Relaxed structures from a DFT study of a Ge vacancy near the interface of HfO2/SiO2 on Si0.75Ge0.25(001) strained to Si

They can include metastable forms and reference structures, such as a clean host or a free molecule. Learned potentials proposed many of the starting structures, and made any amorphous part.

A periodic cell (Ge21H4Hf33O130Si100, charge -3, net moment 1 μB), relaxed in r2SCAN:
288
Lattice="10.8885 0 0 0 10.8885 0 1.0626 -0.3853 38.1647" pbc="T T T"
O 2.854 2.757 0.082
O 8.374 8.059 0.114
Si 9.511 9.223 0.241
Si 4.077 3.834 0.258
Si 2.066 7.054 0.33
Si 1.637 1.707 0.371
Si 7.245 6.935 0.443
Si 4.195 9.347 0.371
Si 7.529 1.717 0.557
Si 9.198 3.445 0.583
Si 0.299 8.116 1.526
Ge 2.894 0.02 1.561
Si 5.706 2.73 1.64
Ge 8.346 5.317 1.738
Si 3.091 5.467 1.665
Si 8.543 10.855 1.717
Ge 5.706 8.147 1.76
Ge 0.106 2.603 1.893
Si 4.351 1.33 2.983
Ge 1.596 4.151 3.027
Si 9.824 6.748 2.962
Si 1.563 9.52 2.995
Si 4.37 6.752 3.138
Si 6.96 4.03 3.168
Ge 7.175 9.521 3.168
Si 9.816 1.101 3.337
Si 5.68 0.001 4.431
Ge 2.961 2.692 4.388
Si 0.234 5.487 4.42
Si 2.933 8.167 4.36
Si 8.386 2.633 4.472
Si 5.685 5.435 4.535
Ge 8.695 8.144 4.597
Si 0.274 10.567 4.697
Si 1.351 7.074 5.713
Si 1.581 1.326 5.792
Si 7.065 1.274 5.836
Si 4.222 4.137 5.793
Si 9.737 4.099 5.781
Si 7.068 6.823 5.813
Si 4.275 9.544 5.782
Si 10.537 8.768 6.423
Ge 5.614 2.712 7.145
Si 11.084 2.716 7.147
Ge 2.773 5.606 7.104
Ge 8.556 10.677 7.129
Si 2.936 0.036 7.186
Si 8.415 5.498 7.183
Si 5.668 8.2 7.154
Si 9.75 7.06 8.343
Ge 1.312 9.518 8.278
Si 9.681 1.378 8.513
Si 1.487 4.163 8.506
Ge 6.974 4.153 8.523
Si 4.255 6.863 8.499
Si 4.256 1.398 8.573
Si 6.989 9.581 8.556
Si 11.021 0.017 9.849
Si 11.013 5.595 9.8
Ge 2.819 8.242 9.811
Si 5.645 0.06 9.919
Ge 8.321 2.736 9.931
Si 2.901 2.845 9.862
Si 5.577 5.507 9.902
Si 8.333 8.192 9.886
Si 1.51 1.425 11.082
Si 9.67 4.21 11.195
Si 6.944 6.864 11.242
Si 4.268 9.588 11.207
Si 4.269 4.149 11.323
Si 1.509 6.847 11.252
Si 9.659 9.572 11.296
Si 6.967 1.372 11.374
Ge 2.903 0.144 12.476
Ge 11.016 2.724 12.47
Si 11.054 8.213 12.635
Si 5.621 2.762 12.732
Ge 8.284 5.509 12.653
Si 2.925 5.576 12.652
Ge 5.607 8.221 12.682
Si 8.309 0 12.761
Ge 1.53 4.1 13.848
Si 1.598 9.622 13.853
Si 4.249 1.355 14.041
Si 9.742 1.36 14.013
Si 9.705 6.875 14.038
Si 6.949 4.126 14.133
Si 4.192 6.936 14.157
Ge 6.99 9.541 14.297
Si 2.61 2.528 15.2
Si 10.877 5.234 15.193
Si 0.509 0.21 15.278
Si 8.68 2.99 15.286
Si 3.22 8.801 15.327
Si 5.804 5.78 15.422
Si 5.021 10.442 15.364
Si 8.218 7.851 15.591
O 1.535 1.409 15.727
O 9.78 4.126 15.784
O 7.023 6.775 15.874
H 0.753 5.841 16.306
O 8.161 2.205 16.635
O 3.049 3.304 16.566
O 11.162 10.3 16.711
H 5.255 -0.016 16.775
O 2.445 8.697 16.815
O 5.108 5.421 16.865
O 8.872 8.063 17.103
Si 1.247 9.405 17.673
O 6.462 3.546 18.043
Si 7.848 2.71 18.136
Si 2.586 3.37 18.11
O 1.059 3.963 18.231
O 10.038 5.908 18.16
Si 5.305 4.654 18.262
Si 9.771 7.499 18.335
O 11.189 8.276 18.359
O 9.212 3.463 18.642
O 2.687 1.9 18.752
O 3.817 4.22 18.78
Si 10.493 4.481 18.8
O 1.933 10.278 18.858
O 7.437 1.486 19.091
O 5.942 5.56 19.452
Si 2.083 0.763 19.72
O 8.987 7.714 19.774
O 0.59 1.299 20.098
O 6.684 10.032 20.097
Si 7.557 0.506 20.359
O 10.717 4.715 20.376
O 9.161 0.229 20.494
Si 6.391 5.166 20.963
O 2.941 0.579 21.067
Si 10.369 1.015 21.207
O 7.835 4.514 21.243
Si 9.208 7.962 21.365
Hf 6.013 8.773 21.445
O 5.289 4.139 21.6
O 6.389 6.639 21.668
O 10.402 8.903 21.693
O 7.152 1.142 21.776
O 3.27 5.726 21.858
O 9.992 2.393 22.047
Hf 9.735 4.439 22.001
O 4.154 8.204 22.042
O 9.328 6.559 22.234
O 7.874 8.554 22.194
O 2.848 3.131 22.326
O 1.555 7.66 22.312
Si 3.902 4.332 22.381
O 10.931 0.229 22.51
Si 3.02 7.159 22.539
O 5.446 10.22 22.71
Hf 3.163 1.077 23.015
O 11.295 4.765 23.323
Hf 0.691 9.213 23.267
O 2.567 9.932 23.428
Hf 7.589 6.619 23.49
O 5.031 1.948 23.614
Hf 6.632 0.807 23.666
O 1.495 1.784 23.855
O 3.877 4.545 24.047
O 6.465 5.003 23.994
Hf 10.397 1.51 24.13
O 8.851 4.856 24.116
O 8.393 1.988 24.157
O 3.349 7.184 24.212
O 5.882 7.601 24.193
Hf 4.429 9.183 24.249
Hf 1.867 3.736 24.383
O 11.455 7.807 24.805
Hf 10.445 5.998 24.893
O 8.724 7.447 24.944
O 10.612 10.573 24.911
O 6.178 10.132 25.05
O 3.698 0.352 25.131
Hf 7.475 3.588 25.174
Hf 5.038 5.93 25.156
O 10.963 3.048 25.45
O 1.381 5.474 25.641
O 6.553 1.666 25.677
Hf 4.467 2.26 25.69
O 5.579 4.033 26.128
O 2.645 3.015 26.177
Hf 2.144 7.319 26.17
O 3.69 8.793 26.161
O 6.682 6.299 26.495
O 3.757 6.042 26.685
O 8.549 9.787 26.682
O 9.784 6.003 26.773
Hf 6.737 -0.211 26.902
Hf 8.278 7.609 26.929
O 1.413 0.763 27.012
O 1.256 9.112 27.023
Hf 10.482 10.394 26.956
Hf 3.016 10.514 27.021
O 7.977 3.764 27.063
O 9.886 1.43 27.219
Hf 0.905 2.707 27.348
O 4.666 0.888 27.462
O 6.456 8.834 27.716
Hf 6.482 4.926 28.048
O 1.929 6.912 28.236
O 9.957 7.976 28.159
O 7.222 1.147 28.351
O 10.343 3.914 28.381
Hf 8.835 2.494 28.53
O 2.165 3.84 28.534
O 4.856 3.724 28.661
Hf 3.366 5.477 28.669
O 8.009 6.183 28.707
Hf 9.936 5.865 28.894
O 5.212 6.412 29.016
O 2.758 9.735 28.994
Hf 0.829 8.519 29.127
O 10.604 10.333 29.051
Hf 5.54 1.895 29.322
O 0.908 1.872 29.525
Hf 5.744 8.349 29.542
O 7.266 3.482 29.557
O 5.37 10.501 29.817
O 3.687 1.514 30.042
O 11.039 6.953 30.267
O 9.251 1.877 30.428
Hf 2.338 2.989 30.377
O 7.363 8.229 30.524
O 2.909 5.136 30.568
Hf 10.882 0.495 30.744
Hf 3.562 10.365 30.666
O 9.516 4.656 30.931
O 4.375 8.481 31.044
O 0.944 9.366 31.045
O 5.829 2.492 31.387
Hf 7.901 3.239 31.542
O 1.928 0.862 31.774
O 1.042 3.696 31.834
Si 10.556 4.503 32.148
Si 7.7 8.415 32.092
O 3.496 3.383 32.243
O 7.052 4.923 32.23
O 9.165 7.862 32.347
Hf 11.159 7.879 32.305
O 9.867 0.088 32.435
O 2.38 7.215 32.43
O 7.445 9.96 32.478
Hf 2.502 5.186 32.635
Si 4.826 2.593 32.677
O 7.802 1.711 32.791
O 11.22 5.824 32.789
O 6.499 7.59 32.911
O 3.192 9.836 32.864
O 4.25 1.11 33.038
Si 8.398 0.25 33.09
O 4.722 5.95 33.111
Hf 4.044 7.956 33.119
Si 2.736 0.475 33.158
O 9.762 3.589 33.263
Si 6.371 5.938 33.254
O 5.446 3.293 34.015
O 11.179 8.716 34.1
O 1.922 0.775 34.482
O 2.451 5.197 34.591
O 8.268 0.054 34.709
O 7.194 5.828 34.656
Si 9.989 3.422 34.925
O 3.413 7.619 34.974
O 11.525 2.879 35.238
O 8.806 2.474 35.446
O 9.258 7.447 35.392
O 3.501 2.519 35.487
O 9.63 4.893 35.477
Si 10.751 8.126 35.541
Si 1.968 1.945 35.623
Si 5.13 2.772 35.553
Si 8.48 6.048 35.648
Si 2.45 6.449 35.618
O 6.213 1.54 35.681
Si 7.825 1.207 35.757
O 11.822 6.961 35.869
O 5.466 3.761 36.8
O 10.815 9.187 36.792
O 1.88 1.249 37.075
O 2.88 5.888 37.073
O 7.84 5.99 37.131
O 8.156 0.717 37.244
H 5.93 9.513 37.325
H 10.787 3.43 37.416
O 4.173 7.842 38.023

A periodic cell (Ge21H4Hf33O130Si100, charge -3, net moment 1 μB), relaxed in r2SCAN:
288
Lattice="10.8885 0 0 0 10.8885 0 1.0626 -0.3853 38.1647" pbc="T T T"
O 2.821 2.823 0.089
O 8.276 8.183 0.133
Si 9.438 9.323 0.238
Si 4.025 3.921 0.263
Si 1.971 7.123 0.332
Si 4.038 9.447 0.332
Si 1.571 1.815 0.379
Si 7.17 7.033 0.443
Si 7.477 1.846 0.528
Si 9.119 3.613 0.528
Si 0.213 8.197 1.539
Ge 2.795 0.113 1.595
Si 5.65 2.821 1.642
Si 8.466 0.093 1.692
Si 3.039 5.571 1.68
Ge 5.553 8.233 1.683
Ge 0.05 2.831 1.824
Ge 8.281 5.441 1.765
Si 4.268 1.434 2.987
Si 9.779 6.846 3.004
Si 1.489 9.573 3.026
Ge 1.53 4.307 3.077
Ge 6.962 9.665 3.052
Si 9.75 1.335 3.209
Si 6.892 4.139 3.167
Si 4.295 6.866 3.174
Ge 2.912 2.799 4.397
Ge 8.371 8.2 4.397
Si 0.227 0 4.527
Si 5.529 0.084 4.473
Si 8.326 2.759 4.454
Si 0.185 5.634 4.534
Si 2.871 8.258 4.456
Si 5.625 5.518 4.553
Si 1.593 1.417 5.836
Si 6.954 1.413 5.783
Si 4.23 4.168 5.835
Si 9.712 4.158 5.8
Si 9.728 9.523 5.827
Si 6.999 6.876 5.876
Si 1.507 7.018 5.926
Si 4.152 9.626 5.923
Ge 8.351 0.035 7.146
Si 11.079 2.767 7.149
Ge 5.596 2.752 7.172
Si 8.404 5.519 7.204
Ge 2.876 5.55 7.217
Si 5.607 8.244 7.221
Si 2.734 0.062 7.39
Ge 0.229 8.445 7.446
Si 9.99 1.153 8.476
Si 4.287 1.375 8.589
Si 1.553 4.095 8.569
Ge 7.05 4.088 8.559
Si 9.747 6.84 8.606
Si 4.231 6.924 8.621
Si 7.031 9.539 8.591
Si 0.947 10.361 9.132
Si 5.684 0.008 9.945
Ge 8.491 2.55 9.896
Si 2.968 2.77 9.93
Ge 2.749 8.405 9.934
Si 5.635 5.477 9.952
Si 11.112 5.451 9.952
Si 8.401 8.184 9.983
Si 1.605 1.124 10.884
Si 9.758 4.024 11.241
Si 9.908 9.564 11.181
Si 1.605 6.805 11.322
Si 7.032 6.786 11.284
Si 4.389 9.489 11.292
Si 7.071 1.276 11.375
Si 4.349 4.087 11.351
Ge 11.112 2.443 12.371
Ge 2.995 0.07 12.49
Si 5.716 2.679 12.733
Ge 8.385 5.391 12.668
Si 3 5.486 12.686
Ge 5.717 8.12 12.747
Si 11.094 8.137 12.657
Si 8.447 10.747 12.695
Ge 1.585 3.916 13.747
Si 1.677 9.535 13.857
Si 9.813 1.227 14.003
Si 4.34 1.28 14.056
Si 7.023 4.041 14.148
Si 9.797 6.764 14.065
Si 4.257 6.851 14.188
Ge 7.109 9.461 14.302
Si 10.968 5.072 15.143
Si 2.678 2.44 15.192
Si 0.59 0.117 15.283
Si 8.755 2.877 15.272
Si 3.297 8.732 15.344
Si 5.875 5.703 15.435
Si 5.119 10.357 15.364
Si 8.296 7.756 15.597
O 1.614 1.318 15.737
O 9.868 3.992 15.78
O 7.096 6.689 15.904
H 0.91 5.624 16.24
O 3.07 3.263 16.549
O 8.228 2.109 16.632
O 11.233 10.22 16.724
H 5.346 -0.098 16.776
O 2.533 8.641 16.843
O 5.151 5.355 16.868
O 8.944 8.008 17.107
Si 1.319 9.334 17.688
O 6.519 3.485 18.012
Si 7.9 2.645 18.116
Si 2.63 3.303 18.098
O 10.103 5.845 18.131
O 1.108 3.896 18.257
Si 5.354 4.579 18.255
Si 9.84 7.434 18.33
O 11.265 8.2 18.372
O 9.254 3.407 18.638
O 2.725 1.827 18.731
O 3.87 4.135 18.776
Si 10.537 4.423 18.791
O 1.977 10.21 18.891
O 7.473 1.441 19.09
O 5.984 5.484 19.45
Si 2.116 0.714 19.719
O 9.052 7.648 19.771
O 0.62 1.258 20.09
O 6.71 9.999 20.104
Si 7.584 0.472 20.364
O 10.731 4.68 20.371
O 9.186 0.196 20.511
Si 6.402 5.126 20.973
O 2.964 0.563 21.078
Si 10.401 0.988 21.204
O 7.847 4.488 21.281
Si 9.239 7.925 21.359
Hf 6.026 8.744 21.445
O 5.295 4.108 21.616
O 6.386 6.607 21.663
O 10.41 8.89 21.705
O 7.171 1.118 21.776
O 3.285 5.711 21.87
O 10.017 2.368 22.044
Hf 9.756 4.416 21.997
O 4.161 8.192 22.046
O 9.36 6.533 22.247
O 7.891 8.507 22.176
O 2.844 3.121 22.337
O 1.564 7.643 22.32
Si 3.909 4.312 22.392
O 10.97 0.217 22.513
Si 3.03 7.146 22.544
O 5.475 10.194 22.713
Hf 3.161 1.069 23.021
O 11.302 4.754 23.33
Hf 0.704 9.2 23.27
O 2.582 9.919 23.437
Hf 7.599 6.596 23.477
O 5.031 1.932 23.608
Hf 6.636 0.799 23.663
O 1.502 1.779 23.876
O 6.468 4.992 24.005
Hf 10.403 1.503 24.123
O 3.887 4.525 24.061
O 8.857 4.844 24.127
O 8.398 1.983 24.157
O 3.358 7.172 24.217
O 5.892 7.59 24.184
Hf 4.442 9.171 24.247
Hf 1.869 3.731 24.394
O 11.458 7.805 24.811
Hf 10.447 5.995 24.891
O 8.719 7.44 24.938
O 10.606 10.571 24.915
O 3.694 0.36 25.138
O 6.174 10.133 25.058
Hf 7.482 3.583 25.179
Hf 5.042 5.928 25.16
O 10.96 3.042 25.455
O 1.379 5.472 25.648
O 6.553 1.668 25.676
Hf 4.467 2.27 25.685
O 5.584 4.038 26.143
O 2.646 3.014 26.19
Hf 2.144 7.322 26.175
O 3.687 8.796 26.16
O 6.671 6.316 26.503
O 3.757 6.045 26.691
O 8.542 9.792 26.683
O 9.781 6.013 26.772
Hf 6.735 -0.196 26.905
Hf 8.275 7.616 26.922
O 1.404 0.768 27.022
O 1.254 9.122 27.024
Hf 10.476 10.399 26.959
Hf 3.013 10.524 27.013
O 7.975 3.776 27.071
O 9.876 1.435 27.232
Hf 0.898 2.713 27.352
O 4.66 0.904 27.469
O 6.44 8.855 27.726
Hf 6.475 4.939 28.05
O 1.92 6.92 28.24
O 9.958 7.993 28.151
O 7.211 1.161 28.362
O 10.337 3.927 28.385
Hf 8.827 2.508 28.534
O 2.153 3.854 28.542
O 4.844 3.744 28.671
Hf 3.362 5.488 28.673
O 8.007 6.198 28.704
Hf 9.933 5.881 28.89
O 5.204 6.43 29.026
O 2.755 9.744 28.994
Hf 0.827 8.536 29.127
O 10.595 10.346 29.059
Hf 5.524 1.908 29.324
O 0.895 1.885 29.532
Hf 5.724 8.371 29.546
O 7.253 3.497 29.561
O 5.352 10.526 29.834
O 3.67 1.535 30.052
O 11.025 6.981 30.272
O 9.239 1.902 30.438
Hf 2.319 3.009 30.384
O 7.345 8.255 30.526
O 2.891 5.163 30.575
Hf 10.864 0.516 30.749
Hf 3.539 10.386 30.67
O 9.495 4.69 30.917
O 0.942 9.391 31.049
O 4.354 8.505 31.056
O 5.805 2.531 31.395
Hf 7.881 3.269 31.541
O 1.911 0.891 31.786
O 1.017 3.728 31.831
Si 10.533 4.538 32.135
Si 7.678 8.442 32.094
O 7.036 4.954 32.241
O 3.466 3.411 32.253
Hf 11.138 7.91 32.302
O 9.845 0.112 32.444
O 2.355 7.247 32.439
O 9.143 7.889 32.352
O 7.424 9.985 32.486
Hf 2.476 5.218 32.636
Si 4.803 2.632 32.684
O 7.776 1.739 32.788
O 11.194 5.855 32.788
O 6.475 7.62 32.912
O 3.18 9.872 32.88
Si 8.373 0.28 33.091
O 4.232 1.152 33.064
O 4.695 5.98 33.114
Hf 4.02 7.988 33.125
Si 2.721 0.511 33.169
O 9.729 3.624 33.244
Si 6.344 5.969 33.257
O 5.412 3.351 34.019
O 11.152 8.757 34.099
O 1.901 0.817 34.491
O 2.411 5.235 34.598
O 8.228 0.104 34.715
O 7.157 5.873 34.669
Si 9.95 3.472 34.905
O 3.386 7.646 34.984
O 11.48 2.922 35.228
O 8.756 2.538 35.428
O 9.601 4.95 35.446
O 9.223 7.503 35.403
O 3.458 2.583 35.494
Si 10.719 8.178 35.54
Si 1.928 1.999 35.618
Si 5.085 2.838 35.556
Si 8.451 6.098 35.644
Si 2.411 6.487 35.623
Si 7.776 1.273 35.74
O 6.164 1.603 35.681
O 11.787 7.015 35.882
O 5.418 3.832 36.803
O 10.774 9.246 36.79
O 1.831 1.321 37.08
O 2.816 5.922 37.09
O 7.829 6.032 37.138
O 8.105 0.807 37.236
H 5.76 9.633 37.289
H 10.669 3.644 37.362
O 3.987 7.971 37.989

A periodic cell (Ge21H4Hf33O130Si100, charge -2), relaxed in r2SCAN:
288
Lattice="10.8885 0 0 0 10.8885 0 1.0626 -0.3853 38.1647" pbc="T T T"
O 2.814 2.837 0.062
O 8.224 8.18 0.124
Si 9.426 9.281 0.245
Si 4.019 3.926 0.275
Si 1.961 7.102 0.345
Si 4.034 9.42 0.315
Si 1.563 1.84 0.392
Si 7.475 1.83 0.528
Si 9.112 3.597 0.527
Si 7.13 7.018 0.457
Si 0.197 8.16 1.54
Ge 2.79 0.106 1.552
Si 5.643 2.807 1.636
Si 8.489 0.078 1.661
Si 3.028 5.566 1.713
Ge 5.503 8.204 1.722
Ge 8.254 5.416 1.753
Ge 0.056 2.875 1.857
Si 4.248 1.427 2.967
Si 9.766 6.784 2.991
Si 1.514 9.554 2.985
Ge 6.988 9.65 2.993
Si 9.743 1.332 3.19
Si 6.861 4.127 3.17
Ge 1.503 4.375 3.168
Si 4.195 6.884 3.255
Ge 8.388 8.188 4.346
Si 5.576 0.059 4.388
Si 8.319 2.734 4.44
Ge 2.895 2.796 4.405
Si 0.233 -0.035 4.459
Si 5.587 5.511 4.552
Si 2.659 8.199 4.578
Si 0.17 5.757 4.663
Si 7.006 1.323 5.749
Si 9.99 9.269 5.74
Si 1.591 1.348 5.81
Si 9.731 4.111 5.764
Si 7.051 6.824 5.829
Si 4.249 9.539 5.752
Si 4.158 4.207 5.851
Si 0.822 7.499 6.387
Si 0.219 2.731 7.141
Ge 5.599 2.719 7.131
Si 5.643 8.175 7.149
Ge 8.487 10.742 7.071
Si 2.959 0 7.18
Si 8.445 5.47 7.18
Ge 2.686 5.684 7.159
Si 9.989 6.821 8.342
Ge 1.52 9.274 8.254
Si 9.788 1.292 8.472
Si 1.587 4.075 8.54
Ge 7.034 4.084 8.508
Si 4.322 6.765 8.53
Si 7.072 9.47 8.515
Si 4.322 1.324 8.56
Si 8.508 8.088 9.789
Si 11.116 10.729 9.75
Si 5.746 -0.027 9.886
Ge 8.399 2.633 9.893
Si 2.984 2.736 9.875
Si 5.67 5.42 9.911
Si 11.106 5.415 9.889
Ge 2.976 8.165 9.893
Si 1.589 1.271 11.033
Si 9.743 4.057 11.227
Si 7.084 6.78 11.188
Si 4.411 9.509 11.235
Si 4.345 4.066 11.324
Si 1.601 6.757 11.267
Si 9.751 9.476 11.259
Si 7.042 1.291 11.353
Ge 3.003 0.049 12.468
Ge 11.094 2.563 12.456
Ge 8.377 5.415 12.643
Si 11.135 8.124 12.629
Si 8.391 -0.091 12.727
Si 5.698 2.68 12.723
Si 3.006 5.484 12.661
Ge 5.746 8.125 12.666
Ge 1.59 3.992 13.814
Si 1.681 9.538 13.84
Si 4.324 1.284 14.042
Si 9.804 1.259 14.017
Si 9.785 6.791 14.038
Si 7.021 4.055 14.12
Si 4.286 6.86 14.133
Ge 7.079 9.461 14.282
Si 2.668 2.448 15.189
Si 10.952 5.136 15.175
Si 0.584 0.127 15.256
Si 8.744 2.916 15.275
Si 3.301 8.72 15.312
Si 5.102 10.36 15.345
Si 5.884 5.714 15.406
Si 8.289 7.782 15.581
O 1.606 1.322 15.735
O 9.852 4.038 15.79
O 7.104 6.698 15.891
H 0.837 5.724 16.294
O 8.201 2.161 16.64
O 3.079 3.256 16.554
O 11.223 10.206 16.686
H 5.346 -0.114 16.762
O 5.159 5.358 16.843
O 2.527 8.62 16.815
O 8.927 8.038 17.102
Si 1.314 9.325 17.642
Si 7.892 2.678 18.129
Si 2.617 3.341 18.089
O 6.501 3.505 18.08
O 1.096 3.938 18.244
Si 5.337 4.614 18.245
O 10.06 5.88 18.166
Si 9.82 7.475 18.328
O 11.257 8.216 18.366
O 2.696 1.873 18.749
O 9.249 3.432 18.655
O 3.851 4.179 18.771
Si 10.526 4.454 18.787
O 1.972 10.226 18.835
O 7.506 1.457 19.106
O 5.95 5.544 19.439
Si 2.067 0.721 19.663
O 9.048 7.723 19.782
O 0.561 1.238 20.044
O 6.667 10.06 20.151
Si 7.538 0.535 20.41
O 10.733 4.696 20.374
O 9.123 0.225 20.656
O 2.915 0.553 21.035
Si 6.378 5.164 20.95
Si 10.401 1.011 21.222
O 7.824 4.518 21.257
Si 9.206 7.969 21.373
Hf 5.996 8.777 21.46
O 5.275 4.139 21.6
O 6.364 6.635 21.665
O 7.055 1.216 21.791
O 3.245 5.748 21.834
O 10.352 8.943 21.786
Hf 9.722 4.448 21.971
O 10.039 2.397 22.068
O 4.142 8.222 22.054
O 9.328 6.56 22.237
O 7.852 8.535 22.197
O 2.836 3.134 22.33
O 1.544 7.686 22.327
Si 3.88 4.352 22.354
O 11.073 0.273 22.506
Si 3.009 7.175 22.54
O 5.41 10.251 22.736
Hf 3.126 1.025 22.935
O 11.282 4.8 23.314
Hf 0.691 9.226 23.301
Hf 7.576 6.612 23.477
O 2.589 9.945 23.459
Hf 6.57 0.845 23.68
O 4.886 1.936 23.733
O 1.587 1.81 23.911
O 3.833 4.584 24.015
O 6.46 4.994 23.989
Hf 10.431 1.535 24.121
O 8.85 4.854 24.12
O 8.402 1.97 24.167
O 3.342 7.195 24.215
O 5.877 7.6 24.201
Hf 1.837 3.822 24.345
Hf 4.441 9.183 24.288
O 11.451 7.823 24.835
Hf 10.416 6.026 24.896
O 8.711 7.439 24.944
O 10.625 10.599 24.905
O 6.21 10.147 25.056
O 3.705 0.331 25.232
Hf 7.495 3.597 25.18
Hf 5.032 5.915 25.152
O 10.988 3.061 25.43
O 1.367 5.475 25.633
O 6.568 1.67 25.698
Hf 4.527 2.188 25.877
O 2.707 3.007 26.073
O 5.576 4.004 26.101
Hf 2.148 7.311 26.183
O 3.705 8.767 26.193
O 6.681 6.277 26.495
O 3.748 6.015 26.674
O 8.59 9.766 26.686
O 9.777 5.998 26.771
Hf 6.809 -0.237 26.92
Hf 8.287 7.582 26.944
O 1.444 0.771 27.021
O 1.273 9.119 27.039
Hf 10.51 10.416 26.966
O 7.982 3.759 27.072
Hf 3.01 10.469 27.075
O 9.909 1.448 27.212
Hf 0.927 2.71 27.336
O 4.679 0.896 27.518
O 6.468 8.836 27.728
Hf 6.497 4.918 28.064
O 1.939 6.907 28.239
O 9.964 7.951 28.179
O 7.247 1.142 28.357
O 10.375 3.918 28.366
O 2.225 3.793 28.49
Hf 8.862 2.498 28.554
O 4.891 3.685 28.633
Hf 3.372 5.468 28.671
O 8.013 6.179 28.71
Hf 9.945 5.859 28.924
O 5.211 6.401 29.016
O 2.763 9.729 29.042
O 10.606 10.335 29.046
Hf 0.823 8.515 29.155
Hf 5.579 1.885 29.388
O 0.906 1.871 29.515
O 7.286 3.478 29.572
Hf 5.732 8.347 29.562
O 5.391 10.515 29.847
O 3.701 1.524 30.059
O 11.057 6.942 30.274
O 9.265 1.889 30.44
Hf 2.329 2.983 30.382
O 2.88 5.12 30.548
O 7.349 8.212 30.53
Hf 3.583 10.383 30.707
Hf 10.88 0.495 30.765
O 9.521 4.684 30.895
O 4.377 8.493 31.06
O 0.9 9.371 31.059
O 5.82 2.53 31.409
Hf 7.907 3.264 31.576
O 1.919 0.873 31.778
O 1.023 3.7 31.825
Si 10.547 4.521 32.128
Si 7.685 8.409 32.102
O 3.474 3.394 32.24
O 7.04 4.948 32.229
O 9.149 7.847 32.343
Hf 11.143 7.887 32.337
O 9.853 0.104 32.446
O 2.368 7.228 32.429
O 7.444 9.958 32.467
Hf 2.49 5.199 32.648
Si 4.807 2.62 32.697
O 7.776 1.708 32.77
O 11.21 5.83 32.789
O 6.474 7.601 32.918
O 3.177 9.855 32.874
O 4.236 1.126 33.033
Si 8.377 0.255 33.096
O 4.692 5.961 33.098
Si 2.719 0.496 33.178
O 9.706 3.616 33.216
Hf 4.021 7.967 33.154
Si 6.342 5.948 33.261
O 5.411 3.342 34.022
O 11.145 8.742 34.106
O 1.899 0.806 34.493
O 2.423 5.21 34.593
O 8.208 0.079 34.709
O 7.143 5.845 34.667
Si 9.935 3.454 34.898
O 3.378 7.615 34.983
O 11.472 2.913 35.188
O 8.742 2.511 35.389
O 9.582 4.931 35.428
O 9.211 7.477 35.383
O 3.452 2.573 35.469
Si 10.706 8.146 35.549
Si 1.919 1.999 35.622
Si 5.079 2.833 35.572
Si 2.404 6.453 35.64
Si 7.761 1.253 35.74
O 6.151 1.589 35.669
Si 8.434 6.078 35.654
O 11.773 6.97 35.848
O 5.417 3.834 36.802
O 10.773 9.204 36.79
O 1.807 1.349 37.087
O 2.808 5.891 37.096
O 7.805 6.019 37.136
O 8.098 0.796 37.228
H 5.777 9.562 37.261
H 10.65 3.617 37.35
O 3.977 7.943 37.976
